Compound; Case; Method; Remark; Result
H-terminated Si₀.₅Ge₀.₅(100)-(2×1) with one H per dimer atom; etch step H2O2(g) → H2O (near the surface, with no covalent bond to it) + O (on the site's neighbour Si and a further Ge), with the surface's Si-Ge parted (the first reaction of H2O2 near the Si-Si back bond of (*Ge)(*GeH)(*Si)SiH), near the site: one Si that starts bonded to Si at 2.36, Si at 2.36, Si at 2.39 and Ge at 2.41 Å, 1.22 nm² cell; transition-state theory on HSE06-D3(BJ)//r2SCAN+rVV10; "r2SCAN+rVV10 missed its lab check on barriers; another bond may react more easily; one random arrangement of the alloy"; "log10 of the rate of crossing the barrier in s⁻¹ (from the gas at 1 Torr, per free site, 25 °C) -11.6; log10 of the rate of crossing the barrier in s⁻¹ (from the gas at 1 Torr, per free site, 250 °C) -5.4; log10 of the rate of crossing the barrier in s⁻¹ (from the gas at 1 Torr, per free site, 600 °C) -1.8; log10 of the rate constant of crossing the barrier in s⁻¹ (from the adsorbed state, 25 °C) -5.5; log10 of the rate constant of crossing the barrier in s⁻¹ (from the adsorbed state, 250 °C) 2.2; log10 of the rate constant of crossing the barrier in s⁻¹ (from the adsorbed state, 600 °C) 6.4"
α-cristobalite SiO₂(101) terminated by 4.9 non-geminal single silanol groups per nm²; "reaction O-WF5* + AlMe3 → O-WMeF4* + AlMe2F (ligand swap with a co-reactant; following O-H* + WF6 → O-WF5* + HF; the grafted W is bonded to one O of the surface), 1.63 nm² cell"; transition-state theory on RPBE//r2SCAN+rVV10; "not checked against measurements; a higher saddle may lie on the way; a lower path may exist"; "log10 of the rate of crossing the barrier in s⁻¹ (from the gas at 1 Torr, per free site, 100 °C) -12.4; log10 of the rate of crossing the barrier in s⁻¹ (from the gas at 1 Torr, per free site, 200 °C) -10.1; log10 of the rate of crossing the barrier in s⁻¹ (from the gas at 1 Torr, per free site, 300 °C) -8.6; log10 of the rate of crossing the barrier in s⁻¹ (from the gas at 1 Torr, per free site, 400 °C) -7.5"